Simulation summary

With r2SCAN-D4/SMD//B3LYP-D4, we obtain for the aqueous cleavage of the Si-N bond of Si(NHSiH3)2(NH2)-NH2 (a cluster model of silicon nitride) by water (3 further explicit waters, in pure water, associative path) (remark: this method missed its lab check) a Gibbs free energy of association of the separated reactants into the reactant complex at 25 °C of 8.4 kJ/mol, a ΔG of TS1 for Si-O bond formation at 25 °C with respect to the separate reactants of 69.7 kJ/mol, a Gibbs energy of the addition intermediate at 25 °C measured from the isolated reactants of -13.5 kJ/mol, a G_rel(TS2) at 25 °C (Si–N bond rupture, isolated reactants = 0) of -8.4 kJ/mol and a product-complex free energy at 25 °C, referenced to the free reactants of -45.9 kJ/mol.
With LC-ωPBE-D3(BJ)/SMD//B3LYP-D4, we obtain for the reaction of HCl with In(OH)2(H2O)–SbH2 (model compound for InSb) that cleaves the In–Sb linkage in aqueous solution (3 additional explicit water molecules, 1 M preassociated etchant, incoming ligand binds to the metal first) (remark: this method missed its lab check; includes the metal's uptake of water; the metal may hold too few waters) a Gibbs free energy of association of the separated reactants into the reactant complex at 25 °C of -47.3 kJ/mol, a ΔG of TS1 for In-Cl bond formation at 25 °C with respect to the separate reactants of -32.0 kJ/mol, a relative Gibbs energy of intermediate 1 (bond intact, new group other than H2O on the metal center, 25 °C, separated reactants = 0) of -77.1 kJ/mol, a G(TS2, 3 H transfers) − G(separated reactants) at 25 °C of 40.4 kJ/mol, a G_rel of intermediate 2 after coordination of a new non-water ligand to the metal and before bond cleavage (25 °C, reference: separated reactants) of -9.1 kJ/mol and a product-complex free energy at 25 °C, referenced to the free reactants of -16.6 kJ/mol.
Calculations on the aqueous cleavage of the Sn-O bond of Sn(OH)3-OZn(OH)(H2O)2 (a cluster model of an oxide of In, Ga, Zn or Sn, such as IGZO or ITO) by H2O2 (keeping its O-O bond) (3 additional explicit waters, etchant concentration 1 mol/L, via initial coordination of the entering group to the metal) with PBE0-D3(BJ)/SMD//B3LYP-D4 (remark: this method missed its lab check; includes the metal's uptake of water; the metal may hold too few waters; forms with a further bridge, which can be much lower, were left out) yield a Gibbs free energy of association of the separated reactants into the reactant complex at 25 °C of -83.2 kJ/mol, a free energy of TS1 (Sn–O formation with H transfer) relative to the isolated reactants at 25 °C of -50.0 kJ/mol, a relative Gibbs energy of intermediate 1 (bond intact, new group other than H2O on the metal center, 25 °C, separated reactants = 0) of -91.5 kJ/mol, a G(TS2, 2 H transfers) − G(separated reactants) at 25 °C of -43.4 kJ/mol, a G_rel of intermediate 2 after coordination of a new non-water ligand to the metal and before bond cleavage (25 °C, reference: separated reactants) of -48.8 kJ/mol and a ΔG(TS3, Sn–O cleavage) vs. separated reactants at 25 °C of -45.6 kJ/mol.
With PBE0-D3(BJ)/SMD//B3LYP-D4, we obtain for Si–N bond cleavage in SiH3–NHSiH3 (cluster model of H-rich nitride or polysilazane) by H3PO4 in aqueous solution (direct mechanism with no adduct intermediate, 3 additional explicit waters, etchant concentration 1 mol/L) (remark: this method missed its lab check) a Gibbs free energy of association of the separated reactants into the reactant complex at 25 °C of 25.0 kJ/mol, a Gibbs energy of activation Δ‡G at 25 °C referenced to the separated reactants (Si–O bond making, Si–N bond breaking) of 51.8 kJ/mol and a product-complex free energy at 25 °C, referenced to the free reactants of -30.9 kJ/mol.
With PBE0-D3(BJ)/SMD//B3LYP-D4, we obtain for the aqueous-phase hydrolysis of the Si-C linkage by H3O⁺ in the Si(NH2)3-CH2SiH3 cluster representing SiCN (3 added explicit waters, c(etchant) = 1 mol/L, along the associative path) (remark: this method missed its lab check) a Gibbs free energy of association of the separated reactants into the reactant complex at 25 °C of -35.3 kJ/mol, a free energy of activation from the separated reactants to the first transition state at 25 °C (Si–O bond formation with 2 hydrogen transfers) of 18.8 kJ/mol, a ΔG for forming the first intermediate, an adduct, from the separate reactants at 25 °C of -86.7 kJ/mol, a ΔG(TS2) vs. separated reactants (Si–O formation, 2 H transfers, 25 °C) of -9.0 kJ/mol, a G(INT2, adduct) − G(separated reactants) at 25 °C of -85.7 kJ/mol and a Gibbs energy of the third transition state relative to the separated reactants (Si-C breaks and H transfer, 25 °C) of 47.5 kJ/mol.
Calculations on the splitting of the silicon model compound SiH(SiH3)2-SiH3 at the Si-Si bond by NH3 in water (direct mechanism with no adduct intermediate, 3 additional explicit waters, etchant concentration 1 mol/L) with ωB97M-V/C-PCM//B3LYP-D4 (remark: this method missed its lab check) yield a Gibbs free energy of association of the separated reactants into the reactant complex at 25 °C of 37.5 kJ/mol, a Gibbs energy of the transition state relative to the separated reactants (Si-N forms, Si-Si breaks and H transfer, 25 °C) of 152.7 kJ/mol and a product-complex free energy at 25 °C, referenced to the free reactants of 18.0 kJ/mol.
With ωB97M-V/C-PCM//B3LYP-D4, we obtain for the aqueous reaction between the HF2⁻ anion and SiH2(SiH3)-H (a cluster analogue of silicon) that breaks the Si–H bond (3 added explicit waters, c(etchant) = 1 mol/L, along the associative path) (remark: this method missed its lab check) a Gibbs free energy of association of the separated reactants into the reactant complex at 25 °C of 34.6 kJ/mol, a free energy of activation from the separated reactants to the first transition state at 25 °C (Si–F bond formation with 2 hydrogen transfers) of 70.6 kJ/mol, a Gibbs energy of the addition intermediate at 25 °C measured from the isolated reactants of 63.2 kJ/mol, a ΔG_TS2 (Si-H breaking + H transfer, T = 25 °C, relative to the free reactants) of 75.9 kJ/mol and a product-complex free energy at 25 °C, referenced to the free reactants of -56.3 kJ/mol.
With LC-ωPBE-D3(BJ)/SMD//B3LYP-D4, we obtain for hydrolysis of the Si–O bond in the SiO2 cluster model Si(OSiH3)(OH)F-OSiH3 by H2O in aqueous solution (associative reaction in pure water with 3 more waters included explicitly) (remark: this method missed its lab check) a Gibbs free energy of association of the separated reactants into the reactant complex at 25 °C of 9.2 kJ/mol, a ΔG of TS1 for Si-O bond formation at 25 °C with respect to the separate reactants of 41.5 kJ/mol, a ΔG for forming the first intermediate, an adduct, from the separate reactants at 25 °C of 31.4 kJ/mol, a G(TS2, 3 H transfers) − G(separated reactants) at 25 °C of 55.4 kJ/mol, a G(INT2, adduct) − G(separated reactants) at 25 °C of 46.6 kJ/mol and a ΔG(TS3, Si–O cleavage) vs. separated reactants at 25 °C of 56.0 kJ/mol.
With ωB97M-V/SMD//B3LYP-D4, we obtain for the aqueous cleavage of the Si-Si bond of SiH2(OH)-SiH3 (a cluster model of silicon) by water (3 further explicit waters, in pure water, direct path with no adduct) (remark: this method missed its lab check) a Gibbs free energy of association of the separated reactants into the reactant complex at 25 °C of 14.7 kJ/mol, a Gibbs energy change ΔG at 25 °C on going from the separate reactants to the first transition state (in which Si–O forms, Si–Si breaks and H is transferred) of 101.8 kJ/mol, a Gibbs free energy of the intermediate (bond cleaved, new group on the central atom) relative to the separated reactants at 25 °C of 80.1 kJ/mol and a product-complex free energy at 25 °C, referenced to the free reactants of -94.7 kJ/mol.
With r2SCAN-D4/SMD//B3LYP-D4, we obtain for the aqueous cleavage of the Si-O bond of Si(OH)3-OHf(OH)3 (a cluster model of a silicate of Hf) by acid hydrolysis with H3O⁺ (3 further explicit waters, etchant at 1 mol/L, associative path) (remark: this method missed its lab check; includes the metal's uptake of water; the metal may hold too few waters; forms with a further bridge, which can be much lower, were left out) a Gibbs free energy of association of the separated reactants into the reactant complex at 25 °C of -56.3 kJ/mol, a ΔG of TS1 for Si-O bond formation at 25 °C with respect to the separate reactants of 16.2 kJ/mol, a ΔG for forming the first intermediate, an adduct, from the separate reactants at 25 °C of 6.8 kJ/mol, a ΔG(separated reactants → TS2) at 25 °C (H transfer) of 3.3 kJ/mol, a G(INT2, adduct) − G(separated reactants) at 25 °C of -4.5 kJ/mol and a ΔG(TS3, Si–O cleavage) vs. separated reactants at 25 °C of 9.9 kJ/mol.
With LC-ωPBE-D3(BJ)/SMD//B3LYP-D4, we obtain for the aqueous cleavage of the Si-H bond of Si(SiH3)3-H (a cluster model of silicon) by water (helped by F⁻) (3 added explicit waters, c(etchant) = 1 mol/L, along the associative path) (remark: this method missed its lab check) a Gibbs free energy of association of the separated reactants into the reactant complex at 25 °C of 30.0 kJ/mol, a free energy of activation from the separated reactants to the first transition state at 25 °C (Si–O bond formation with 2 hydrogen transfers) of 110.4 kJ/mol, a Gibbs energy of the addition intermediate at 25 °C measured from the isolated reactants of 101.2 kJ/mol, a ΔG_TS2 (Si-H breaking + H transfer, T = 25 °C, relative to the free reactants) of 142.4 kJ/mol and a product-complex free energy at 25 °C, referenced to the free reactants of -14.5 kJ/mol.
With r2SCAN-D4/SMD//B3LYP-D4, we obtain for the aqueous reaction Al(OH)2(H2O)-OSi(OH)3 + HCl (Al–O cleavage, Al silicate cluster model) (3 additional explicit water molecules, 1 M preassociated etchant, incoming ligand binds to the metal first) (remark: this method missed its lab check; includes the metal's uptake of water; the metal may hold too few waters; forms with a further bridge, which can be much lower, were left out) a Gibbs free energy of association of the separated reactants into the reactant complex at 25 °C of -33.2 kJ/mol, a ΔG of TS1 for Al-Cl bond formation at 25 °C with respect to the separate reactants of -17.0 kJ/mol, a relative Gibbs energy of intermediate 1 (bond intact, new group other than H2O on the metal center, 25 °C, separated reactants = 0) of -30.9 kJ/mol, a ΔG(separated reactants → TS2) at 25 °C (H transfer) of -0.8 kJ/mol, a G_rel of intermediate 2 after coordination of a new non-water ligand to the metal and before bond cleavage (25 °C, reference: separated reactants) of 0.6 kJ/mol and a ΔG(TS3, Al–O cleavage) vs. separated reactants at 25 °C of 13.1 kJ/mol.
With PBE0-D3(BJ)/SMD//B3LYP-D4, we obtain for the Hf(OH)3-NHHf(OH)3 + HCl reaction in water (Hf–N cleavage, cluster model of an oxidized Hf nitride surface) (3 additional explicit water molecules, 1 M preassociated etchant, incoming ligand binds to the metal first) (remark: this method missed its lab check; includes the metal's uptake of water; the metal may hold too few waters; forms with a further bridge, which can be much lower, were left out) a Gibbs free energy of association of the separated reactants into the reactant complex at 25 °C of -166.9 kJ/mol, a ΔG of TS1 for Hf-Cl bond formation at 25 °C with respect to the separate reactants of -139.4 kJ/mol, a ΔG(separated reactants → intermediate) at 25 °C, with the bond still intact and a new ligand other than water on the metal of -183.7 kJ/mol, a G_rel(TS2) at 25 °C (Hf–N bond rupture, isolated reactants = 0) of -126.8 kJ/mol and a product-complex free energy at 25 °C, referenced to the free reactants of -216.4 kJ/mol.
With PBE0-D3(BJ)/SMD//B3LYP-D4, we obtain for SiO2 etching by aqueous OH⁻ plus N(CH3)4⁺ (cluster Si(OSiH3)(OH)2-OSiH3, Si-O bond broken) (1 M pre-complexed etchant, +3 explicit H2O, associative route) (remark: this method missed its lab check) a Gibbs free energy of association of the separated reactants into the reactant complex at 25 °C of -27.6 kJ/mol, a free energy of TS1 (Si–O formation with H transfer) relative to the isolated reactants at 25 °C of 35.6 kJ/mol, a Gibbs energy of the addition intermediate at 25 °C measured from the isolated reactants of 4.7 kJ/mol, a G_rel(TS2) at 25 °C (Si–O bond rupture, isolated reactants = 0) of 27.7 kJ/mol and a product-complex free energy at 25 °C, referenced to the free reactants of -28.0 kJ/mol.
With LC-ωPBE-D3(BJ)/SMD//B3LYP-D4, we obtain for the aqueous cleavage of the Al-O bond of AlF2(H2O)-OAl(OH)2(H2O) (a cluster model of Al2O3) by HCl (3 further explicit waters, etchant at 1 mol/L, its parts already together, a path on which the metal first binds the new group) (remark: this method missed its lab check; includes the metal's uptake of water; the metal may hold too few waters; forms with a further bridge, which can be much lower, were left out) a Gibbs free energy of association of the separated reactants into the reactant complex at 25 °C of -37.9 kJ/mol, a ΔG of TS1 for Al-Cl bond formation at 25 °C with respect to the separate reactants of -7.0 kJ/mol, a ΔG(separated reactants → intermediate) at 25 °C, with the bond still intact and a new ligand other than water on the metal of -30.4 kJ/mol, a G_rel(TS2) at 25 °C (Al–O bond rupture, isolated reactants = 0) of 7.1 kJ/mol and a product-complex free energy at 25 °C, referenced to the free reactants of 0.4 kJ/mol.
Calculations on the oxidative attack of H2O2 on the Ge–Si bond of the GeH2(OH)–SiH3 cluster model of SiGe in water (extra explicit H2O: 3, etchant: 1 mol/L, reaction type: multistep oxidation) with r2SCAN-D4/SMD//B3LYP-D4 (remark: this method missed its lab check) yield a Gibbs free energy of association of the separated reactants into the reactant complex at 25 °C of 15.6 kJ/mol, a free energy of activation from the separated reactants to the first transition state at 25 °C (Si–O bond formation with 2 hydrogen transfers) of 64.9 kJ/mol, a G_rel (intermediate, scissile bond intact, 25 °C, zero at separated reactants) of 56.3 kJ/mol, a Gibbs energy of the second transition state relative to the separated reactants (Ge-O forms, Ge-Si breaks, O-O breaks and 2 H transfers, 25 °C) of 60.1 kJ/mol and a product-complex free energy at 25 °C, referenced to the free reactants of -428.2 kJ/mol.
With ωB97M-V/C-PCM//B3LYP-D4, we obtain for Si-O bond cleavage in Si(OH)3-OH by H2PO4⁻ in aqueous solution (3 added explicit waters, c(etchant) = 1 mol/L, along the associative path) (remark: this method missed its lab check) a Gibbs free energy of association of the separated reactants into the reactant complex at 25 °C of 4.4 kJ/mol, a free energy of TS1 (Si–O formation with H transfer) relative to the isolated reactants at 25 °C of 56.2 kJ/mol, a Gibbs energy of the addition intermediate at 25 °C measured from the isolated reactants of 43.4 kJ/mol, a G_rel(TS2) at 25 °C (Si–O bond rupture, isolated reactants = 0) of 48.2 kJ/mol and a product-complex free energy at 25 °C, referenced to the free reactants of -5.6 kJ/mol.
Calculations on the Ge–H bond-breaking reaction between the HF2⁻ anion and the Ge model cluster Ge(GeH3)2F-H with water as solvent (3 added explicit waters, c(etchant) = 1 mol/L, along the associative path) with r2SCAN-D4/SMD//B3LYP-D4 (remark: this method missed its lab check) yield a Gibbs free energy of association of the separated reactants into the reactant complex at 25 °C of 25.4 kJ/mol, a Gibbs energy of the addition intermediate at 25 °C measured from the isolated reactants of 22.0 kJ/mol, a ΔG_TS2 (Ge-H breaking + H transfer, T = 25 °C, relative to the free reactants) of 100.1 kJ/mol and a product-complex free energy at 25 °C, referenced to the free reactants of -7.5 kJ/mol.
Calculations on the splitting of Zn(OH)(H2O)2-OZn(OH)(H2O)2 at the Zn-O linkage by aqueous HF etchant (cluster model for IGZO, ITO and other In, Ga, Zn or Sn oxides) (3 additional explicit waters, etchant concentration 1 mol/L, via initial coordination of the entering group to the metal) with PBE0-D3(BJ)/SMD//B3LYP-D4 (remark: this method missed its lab check; includes the metal's uptake of water; the metal may hold too few waters; forms with a further bridge, which can be much lower, were left out) yield a Gibbs free energy of association of the separated reactants into the reactant complex at 25 °C of -35.4 kJ/mol, a ΔG of TS1 for Zn-F bond formation at 25 °C with respect to the separate reactants of -22.1 kJ/mol, a ΔG(separated reactants → intermediate) at 25 °C, with the bond still intact and a new ligand other than water on the metal of -40.0 kJ/mol, a G_rel(TS2) at 25 °C (Zn–O bond rupture, isolated reactants = 0) of 3.9 kJ/mol and a product-complex free energy at 25 °C, referenced to the free reactants of -30.4 kJ/mol.
With r2SCAN-D4/SMD//B3LYP-D4, we obtain for the aqueous cleavage of the Si-O bond of Si(CH=CH2)(OH)2-OSiH3 (a cluster model of a low-k film or a silane's monolayer) by H3PO4 (3 added explicit waters, c(etchant) = 1 mol/L, along the associative path) (remark: this method missed its lab check) a Gibbs free energy of association of the separated reactants into the reactant complex at 25 °C of 12.9 kJ/mol, a ΔG of TS1 for Si-O bond formation at 25 °C with respect to the separate reactants of 50.8 kJ/mol, a ΔG for forming the first intermediate, an adduct, from the separate reactants at 25 °C of 46.4 kJ/mol, a ΔG(separated reactants → TS2) at 25 °C (H transfer) of 72.2 kJ/mol, a G(INT2, adduct) − G(separated reactants) at 25 °C of 63.4 kJ/mol and a product-complex free energy at 25 °C, referenced to the free reactants of 14.3 kJ/mol.
Calculations on the aqueous cleavage of the Si-Ge bond of Si(OSiH3)(GeH3)2-GeH3 (a cluster model of SiGe under its native oxide) by HF (3 added explicit waters, c(etchant) = 1 mol/L, along the associative path) with r2SCAN-D4/SMD//B3LYP-D4 (remark: this method missed its lab check) yield a Gibbs free energy of association of the separated reactants into the reactant complex at 25 °C of 27.3 kJ/mol, a free energy of activation from the separated reactants to the first transition state at 25 °C (Si–F bond formation with 2 hydrogen transfers) of 61.6 kJ/mol, a Gibbs energy of the addition intermediate at 25 °C measured from the isolated reactants of 64.1 kJ/mol, a ΔG(TS2, Si–Ge cleavage + H transfer) vs. separated reactants at 25 °C of 80.7 kJ/mol and a product-complex free energy at 25 °C, referenced to the free reactants of -41.6 kJ/mol.
Calculations on the reaction of H3PO4 with SiF3–OSi(OSiH3)3 (model compound for SiO2) that cleaves the Si–O linkage in aqueous solution (3 added explicit waters, c(etchant) = 1 mol/L, along the associative path) with PBE0-D3(BJ)/SMD//B3LYP-D4 (remark: this method missed its lab check) yield a Gibbs free energy of association of the separated reactants into the reactant complex at 25 °C of 20.4 kJ/mol, a ΔG for forming the first intermediate, an adduct, from the separate reactants at 25 °C of 13.2 kJ/mol, a G(INT2, adduct) − G(separated reactants) at 25 °C of 40.2 kJ/mol, a ΔG(TS3, Si–O cleavage) vs. separated reactants at 25 °C of 48.6 kJ/mol and a product-complex free energy at 25 °C, referenced to the free reactants of 26.2 kJ/mol.
With ωB97M-V/SMD//B3LYP-D4, we obtain for the aqueous cleavage of the Al-O bond of [Al(OH)3-OSi(OH)3]⁻ (a cluster model of a silicate of Al) by OH⁻ (3 further explicit waters, etchant at 1 mol/L, hydrolysis) (remark: this method missed its lab check; continuum solvation is poor at so high a charge; includes the metal's uptake of water; the metal may hold too few waters; forms with a further bridge, which can be much lower, were left out) a Gibbs free energy of association of the separated reactants into the reactant complex at 25 °C of -1.7 kJ/mol, a transition-state Gibbs energy with respect to the separated reactants (Al–O scission, 25 °C) of 37.3 kJ/mol and a product-complex free energy at 25 °C, referenced to the free reactants of 17.2 kJ/mol.
With LC-ωPBE-D3(BJ)/SMD//B3LYP-D4, we obtain for Si–N bond cleavage by HF together with H3O⁺ in the silicon nitride cluster model Si(OH)F2-NHSiH3 in aqueous solution (1 M pre-complexed etchant, +3 explicit H2O, associative route) (remark: this method missed its lab check) a Gibbs free energy of association of the separated reactants into the reactant complex at 25 °C of 29.0 kJ/mol, a free energy of activation from the separated reactants to the first transition state at 25 °C (Si–F bond formation with 2 hydrogen transfers) of 52.8 kJ/mol, a ΔG for forming the first intermediate, an adduct, from the separate reactants at 25 °C of 23.5 kJ/mol, a G(INT2, adduct) − G(separated reactants) at 25 °C of -17.8 kJ/mol and a product-complex free energy at 25 °C, referenced to the free reactants of -48.1 kJ/mol.